Computed values

At the transition-state theory on r2SCAN+rVV10 level, a single Cu adatom on the W(110) surface alloy with 25 at.% Al in the outermost layer (remark: not checked against measurements; the added element's arrangement is assumed) shows a site-to-site jump frequency per path along the easiest direction at 25 °C of 5000 s⁻¹, a site-to-site jump frequency per path along the easiest direction at 100 °C of 250000 s⁻¹, a site-to-site jump frequency per path along the easiest direction at 250 °C of 2.2e+07 s⁻¹ and a site-to-site jump frequency per path along the easiest direction at 400 °C of 2.6e+08 s⁻¹.
According to HSE06 ΔSCF on r2SCAN+rVV10 geometries, an O atom (bonded to H and C, and to Zn of the surface; accepting an H bond from O, donating an H bond to O) of intact adsorbed EtOH on hydroxylated wurtzite ZnO(0001) (5.6 bridging OH/nm²) (adsorbate coverage of 0.92 per nm²) (remark: the slab has an unscreened polarization field; the slab's own field lowers the top's lines by roughly 0.2 eV against the substrate's; at best metastable, as a reacted form is lower; a bond of the surface opens) has an O 1s core-level binding energy (CLBE, from the surface's pre-adsorption vacuum level, aligned to one measured peak) of 535.50 eV and an O 1s binding energy shift relative to the substrate peak of 2.38 eV.
According to DFT (r2SCAN), a Ga atom (bonded to 6 O; 2.65 Å from the defect) at interstitial H (charge +1; as a hydroxyl; nearest metals Ga at 2.3 Å, Ga at 2.6 Å, Ga at 2.7 Å, Ga at 2.8 Å and Ga at 2.9 Å) in am-Ga2O3 (remark: such values missed their lab check; a learned potential made the glass; includes a lasting rearrangement of the glass) has a C_Q (e²qQ/h) of ⁷¹Ga of 10.2 MHz and an EFG tensor asymmetry of 0.60.
At the r2SCAN+rVV10 level, the reaction Cl(g) → Cl(surface) on Cl-adsorbed Pt(110) (θ = 4.6 Cl/nm², initially adsorbate-free surface) (0.87 nm² surface cell) (remark: this method missed its lab check; its electronic state is in doubt; r2SCAN+rVV10's magnetism here may be an artefact) shows a mean differential reaction energy over the range from zero to this coverage of -3.49 eV.
According to harmonic transition-state theory on r2SCAN+rVV10//rev-vdW-DF2, Si2H6* dissociation into SiH3SiH2* + H* on the Ru(0001) surface at an acac coverage of 1.9 nm⁻² (1.59 nm² cell, acac: acetylacetonate) (remark: the same calculation in rev-vdW-DF2 missed its lab check on clean surfaces' barriers; an adsorbate has partly split; it may split as it lands) has a lg(k_fwd/s⁻¹) at 200 °C of 13.0, a lg(k_fwd/s⁻¹) at 300 °C of 13.0 and a lg(k_fwd/s⁻¹) at 400 °C of 13.1.
According to HSE06 (partly with r2SCAN force constants) + T-matrix and Boltzmann transport, Ti on B's site in BN in F-43m (charge +1, no free-carrier scattering, 1e20 defects/cm³) (remark: the same calculation in r2SCAN missed its lab check on dopants that give free carriers; the defect's scattering is probably a little low; from a small supercell, whose images affect the defect strongly) has a mean phonon relaxation rate due to defect scattering at 3 THz of 1.1 ns⁻¹, a mean phonon relaxation rate due to defect scattering at 4 THz of 5.2 ns⁻¹, a mean phonon relaxation rate due to defect scattering at 6 THz of 290 ns⁻¹, a mean phonon relaxation rate due to defect scattering at 8 THz of 230 ns⁻¹, a mean phonon relaxation rate due to defect scattering at 12 THz of 100 ns⁻¹ and a mean phonon relaxation rate due to defect scattering at 16 THz of 120 ns⁻¹.
At the LAK on r2SCAN geometries level, a Zn atom (bonded to 4 O; 3.58 Å from the defect) at interstitial H (charge -1; as H on metal; nearest metals Ga at 1.6 Å, In at 2.2 Å, Zn at 3.2 Å, Zn at 3.3 Å and Zn at 3.3 Å) in amorphous 3:1:2 indium-gallium-zinc oxide (remark: such values missed their lab check; a learned potential made the glass; usually not the lowest form at this charge) shows a nuclear quadrupole coupling constant C_Q of ⁶⁷Zn of -27.5 MHz.
According to HISS, Au_Hf in baddeleyite-type hafnium dioxide (spin-polarized, total moment 1 μB at charge state +2 and 0 μB at charge state +1) has a total mass-weighted distortion ΔQ (+2/+1) of 3.25 amu^½ Å and a ΔR_max between charge states +2 and +1 of 0.14 angstrom.
According to r2SCAN with a full core hole, an O atom (neighbours Ga at 1.85 Å (which has 4 O), Zn at 1.89 Å (4 O), Zn at 1.94 Å (4 O)) in amorphous In-Ga-Zn oxide (In:Ga:Zn = 1:3:6) (defect-free, quenched sample 3, 1 eV broadening, energy scale calibrated to ZnO's measured peak) (remark: such values missed their lab check; a learned potential made the glass) has a rising-edge energy at 0.25 Mb in the O K-edge absorption spectrum of 532.18 eV, an O K-edge absorption centroid position in the 528–548 eV window of 538.87 eV, an oxygen K-edge absorption peak energy (1st of 4 peaks) of 534.8 eV, an O K-edge absorption peak energy (2nd of 4 peaks) of 538.1 eV, a hν at O K-edge XAS peak 3 of 4 of 541.5 eV and a position of the 4th of 4 absorption peaks at the O K edge of 546.3 eV.
According to HSE06-D3(BJ)//r2SCAN+rVV10, the reaction Si2H6(g) → SiH3* + SiH3* (dissociative adsorption) at the two atoms of one dimer (bare As and bare As) on bare GaAs (001) slab with a c(4×4)β surface reconstruction (middle dimer in its block, cell area 1.28 nm²) (remark: r2SCAN+rVV10 missed its lab check on barriers; other bonds change too) has a reverse barrier of 0.98 eV.
At the LAK on r2SCAN geometries level, a Zn atom (bonded to 4 O; 3.99 Å from the defect) at an O vacancy holding two H (charge 0; as two H on metals; the missing O was bonded to 1 In and 3 Zn; nearest metals Zn at 2.1 Å, Zn at 2.1 Å, Zn at 2.3 Å, In at 2.3 Å and Zn at 3.2 Å) in indium zinc oxide (amorphous, 1 In per 3 Zn) (remark: such values missed their lab check; a learned potential made the glass) shows a nuclear quadrupole coupling constant C_Q of ⁶⁷Zn of -17.2 MHz.
At the PBEsol ΔSCF on r2SCAN+rVV10 geometries level, an O atom (bonded to C, and to Ti of the surface) of intact adsorbed EtCOOH on clean (100)-oriented TiN surface (adsorbate coverage of 0.86 per nm²) (remark: its lab check passed, but had no case like this; at best metastable, as a reacted form is lower) shows an O 1s binding energy (referenced to the Fermi level, calibrated to one measured line) of 532.68 eV.
At the r2SCAN with HSE06 band edges level, Sr_Si in α-trisilicon tetranitride (Wyckoff position 6c, coordinated by 4 N at an average distance of 1.74 Å, most favourable growth conditions, Δμ_Sr = -2.25 eV and Δμ_Si = -1.6 eV relative to the elemental phases) (remark: not converged with the cell's size; not checked against measurements) shows a charge-state 0 formation energy (EF at the VB maximum) of 5.57 eV and a charge-state -2 formation energy (EF at the VB maximum) of 10.96 eV.
According to a collision-limit estimate on ωB97M(2)//PBE0-D3(BJ), the gas-phase reaction Zn(CH2Ph)Cl → ZnCl + CH2Ph (remark: not checked against measurements) has an upper-limit estimate of log10(k∞ / s⁻¹) at T = 200 °C of -10.8, an upper-limit estimate of log10(k∞ / s⁻¹) at T = 300 °C of -5.7 and an upper-limit estimate of log10(k∞ / s⁻¹) at T = 400 °C of -2.1.
At the ωB97X-D3(BJ) level, the reactant complex of the gas-phase abstraction Al(CH3CH(CH3)O)(CH3)2 + CH3 → Al(CH3CH(CH3)O)(CH2)(CH3) + CH4 (doublet state) shows a d(C–H) for the bond broken by the reaction of 1.10 angstrom, a MBO(C–H) for the bond broken during the reaction of 0.93, a r_C–H (bond formed during the reaction) of 3.38 angstrom and a MBO(C–H) for the bond formed during the reaction of 0.00.
According to ωB97M-V/SMD//B3LYP-D4, aq. H2O2 oxidation of SiH3-GeH3 (Si-Ge bond, SiGe cluster model) (stepwise oxidation mechanism, 3 additional explicit waters, etchant concentration 1 mol/L) (remark: this method missed its lab check; the change with temperature is unreliable; ωB97M-V's barriers for Ge and SiGe are far above those from measured etch rates) has a Gibbs free energy barrier at 80 °C (largest rise from the reactants or any preceding minimum) of 147.1 kJ/mol and a log10 of the pseudo-first-order Eyring rate constant per bond in s⁻¹ at 80 °C and 1 mol/L etchant of -8.9.
According to r2SCAN with semicore states, an In atom (bonded to 5 O at 2.11 to 2.21 Å) (the higher in coupling of 2 such) in amorphous 2:3:1 indium-gallium-zinc oxide (quenched sample no. 2, free of defects) (remark: such values missed their lab check, which had only other elements; a learned potential made the glass) has a quadrupole coupling constant C_Q of ¹¹⁵In of -121 MHz.
At the ωB97M-V/SMD//B3LYP-D4 with no outer waters level, [NbO(O2)(OH)(H2O)3] in water (distorted pentagonal bipyramidal, singlet, ligand bound by 2 O; ligand, in any protonation state: peroxide) shows a Nb IAO atomic charge of 1.73 e, a total IAO charge on coordinated O2 of -1.02 e, a net charge on the oxo O atom from IAO population analysis of -0.72 e, a net IAO charge on coordinated hydroxide of -0.51 e, a mean q_IAO per H₂O ligand of 0.17 e and an IAO charge on the most positive H of 0.443 e.
According to a mean-field microkinetic model on r2SCAN+rVV10//rev-vdW-DF2 (worse than guessing on published processes), three-step thermal ALD of NiSi2 with Ni(CH2CHCH2)2, SiHCl3 and H2 pulses, in that order, on Si-terminated NiSi2(111) (doses: 10 Pa for 2 s then 100 Pa for 10 s then 100 Pa for 10 s, with 5 s purges) (remark: this model missed its lab check; growth from the precursor alone may be false; the model has no sink for the precursor's carbon, so any that stays limits growth; saturation is unsure, as dense layers rebuild the surface; unlimited, CVD-like growth from an endless supply of gas, off the film's composition, with solid C favoured) has a net growth per cycle (GPC) of Ni at 300 °C of 6.1 atoms/nm², a net growth per cycle (GPC) of Si at 300 °C of 0.0062 atoms/nm², a net growth per cycle (GPC) of Ni at 400 °C of 250 atoms/nm² and a net growth per cycle (GPC) of Si at 400 °C of 0.26 atoms/nm².
According to scalar-relativistic r2SCAN, the N + Lu system (two neutral atoms in free space) (putative electronic ground state) has an energy of the second-lowest electron configuration found relative to the lowest at r = 0.2 Å of 0.10 eV, an energy of the second-lowest electron configuration found relative to the lowest at r = 0.25 Å of 0.87 eV, an energy of the second-lowest electron configuration found relative to the lowest at r = 0.3 Å of 0.92 eV, an energy of the second-lowest electron configuration found relative to the lowest at r = 0.35 Å of 0.85 eV, an energy of the second-lowest electron configuration found relative to the lowest at r = 0.4 Å of 0.76 eV and an energy of the second-lowest electron configuration found relative to the lowest at r = 0.45 Å of 0.68 eV.
According to DD-PBE0 on HSE06 geometries, Fe_Al in alpha-aluminium oxide in #167 (charge +1, spin 1, about C1 symmetry, nucleus: Fe with 6 O at 1.84 to 1.92 Å, part of the defect and with the most spin) (remark: transition-metal guests' couplings missed their lab check; the orbital term is left out, and may be large) has an isotropic hyperfine constant a of iron-57 of -14.5 MHz and an iron-57 axial hyperfine constant (A∥ − A_iso)/2 of 13.2 MHz.
At the rev-vdW-DF2 level, the surface reaction SiCl2N(CH3)2* → SiClN(CH3)2* + Cl* on the Ni-terminated δ-Ni2Si(100) surface (axes b < a < c) shows a breaking Si-Cl bond distance at the TS of 3.23 angstrom, a modulus of the imaginary harmonic frequency of the transition structure on a rigid slab of 42 cm⁻¹, a total net Bader charge of the adsorbed species in the TS geometry of -0.19 e and a change in forward activation energy on including zero-point energy of -0.01 eV.
At the r2SCAN ΔSCF on r2SCAN+rVV10 geometries level, a surface Si atom (bonded to 4 Ni and Si, and to Cl of the adsorbate; 0.1 Å above the adsorbate-free surface's top heavy atom) beside reacted WOCl4 (split into Cl3OW (on Ni and Si) and Cl (on Si)) on bare NiSi (010) substrate (Pnma axes, b < a, c) (adsorbate coverage of 0.89 per nm²) (remark: its lab check passed, but had no case like this; the thin slab distorts; the surface is metastable, as it has a lower form; other products may be lower) shows a Si 2p3/2 binding energy (referenced to the Fermi level, calibrated to one measured line) of 99.79 eV, a Si 2p3/2 binding energy shift relative to the substrate peak of 0.23 eV, a Si 2p3/2 CLS in the initial-state approximation, relative to the substrate peak of 0.16 eV and a Si 2p3/2 XPS shift due to final-state effects, measured from the substrate's own peak of 0.07 eV.
According to HSE06 on r2SCAN geometries, an O atom (bonded to 2 In and 1 Ga at 1.86 to 2.13 Å) in amorphous In-Ga-Zn oxide (In:Ga:Zn = 4:2:3) (defect-free, quenched sample 5) (remark: such values missed their lab check; a learned potential made the glass) has a ¹⁷O C_Q of 5.18 MHz.
At the PBE0-D3(BJ)//ωB97X-D3(BJ) level, the gas-phase dissociative electron attachment e⁻ + ZrCl4(OH2) → ZrCl3(OH2) + Cl⁻ (remark: not checked against measurements) shows a 0 K thermochemical threshold energy of 1.19 eV.
According to PBEsol ΔSCF on r2SCAN geometries, C on Si's site next to interstitial H in 4H-SiC in P63mc (4H polytype, charge +1, on the Si site with 4 C at 1.88 to 1.89 Å, atom: Si with 4 C at 1.87 to 1.98 Å, 3.1 Å from the defect) (remark: such values missed their lab check; the frozen core may make Si's shifts 10 to 20% too large) has a Si 2p BE shift referenced to the same crystallographic site in the pristine host of 0.54 eV and a Si 2p binding energy minus its site-averaged value in the defect-free lattice of 0.52 eV.
At the scalar-relativistic r2SCAN level, an isolated pair of neutral H and Nb atoms (lowest electronic state found, positive if the Nb end is positive) shows a dipole moment at R = 0.6 Å of 0.42 D, a dipole moment at R = 0.7 Å of 0.56 D, a dipole moment at R = 0.8 Å of 0.70 D, a dipole moment at R = 0.9 Å of 0.84 D, a dipole moment at R = 1 Å of 0.96 D and a dipole moment at R = 1.1 Å of 1.07 D.
According to r2SCAN+rVV10, the etch step (*Si)2(*SiF)Si• + COF2(g) → (*Si)2(*SiF)SiF + COF(g) (the dangling bond taking F from COF2) on Si(100)-(2×1):F with one F on each dimer atom (1.18 nm² surface cell) has a silicon-fluorine distance in the transition-state geometry, for the bond that forms of 1.99 angstrom, a r(F-C) at the TS, bond broken of 1.58 angstrom and a lower bound on ν‡, the imaginary frequency at the saddle point of 717 cm⁻¹.
According to transition-state theory with Eckart tunneling on CCSD(T)//ωB97X-D3(BJ), In(CH3)3 + SiH4 → In(SiH3)(CH3)2 + CH4 (silylation, gas phase) (remark: not checked against measurements; its basis overbinds saddles with such heavy atoms, so the barrier is probably too low) has a log10 rate constant (cm3 molecule-1 s-1, 100 °C, high-P limit) of -33.3, a log10 rate constant (cm3 molecule-1 s-1, 200 °C, high-P limit) of -29.2, a log10 rate constant (cm3 molecule-1 s-1, 300 °C, high-P limit) of -26.4 and a log10 rate constant (cm3 molecule-1 s-1, 400 °C, high-P limit) of -24.4.
According to r2SCAN + T-matrix and Boltzmann transport, H_i in wurtzite aluminium nitride in #186 (charge state -1, free-carrier scattering neglected, defect concentration 1 × 10²⁰ cm⁻³, directionally averaged) (remark: this method missed its lab check on dopants that give free carriers; the defect's scattering is probably a little low) has a κ_lat at 300 K with boundary scattering (L = 20 nm) of 33.2 W m-1 K-1, a κ_lat at 300 K with boundary scattering (L = 100 nm) of 83.0 W m-1 K-1 and a κ_lat at 300 K with boundary scattering (L = 1000 nm) of 170 W m-1 K-1.
At the LAK ΔSCF on r2SCAN geometries level, an In atom (with a share of the trapped electrons; neighbours O at 2.15, 2.20 and 2.36 Å; nearest metal Ga at 2.71 Å; 1.49 Å from the defect) at an O vacancy (charge 0; the missing O was bonded to 1 In and 2 Ga; nearest metals In at 1.5 Å, Ga at 1.7 Å, Ga at 2.8 Å, Zn at 3.2 Å and Zn at 3.3 Å) in amorphous In-Ga-Zn oxide (In:Ga:Zn = 2:1:1) (remark: not checked against measurements; a learned potential made the glass) shows an In 3d chemical shift in binding energy, referenced to the average of all In sites in the defect-free film of -0.08 eV.
At the PBEsol (partly with r2SCAN force constants) + T-matrix and Boltzmann transport level, Sb_In in bixbyite indium sesquioxide (In site with S6 symmetry, charge state +2, free-carrier scattering neglected) (remark: the same calculation in r2SCAN missed its lab check on dopants that give free carriers; the defect's scattering is probably a little low) shows a phonon thermal conductivity at 300 K and a defect density of 1 × 10¹⁷ cm⁻³ of 12.8 W m-1 K-1, a kL (300 K, defect conc. 1e18 cm⁻³) of 12.8 W m-1 K-1, a phonon thermal conductivity at 300 K and a defect density of 1 × 10¹⁹ cm⁻³ of 12.7 W m-1 K-1, a 300 K lattice thermal conductivity at a defect density of 1E20 cm-3 of 12.2 W m-1 K-1 and a lattice thermal conductivity at 300 K for a defect concentration of 1 × 10²¹ cm⁻³ of 9.77 W m-1 K-1.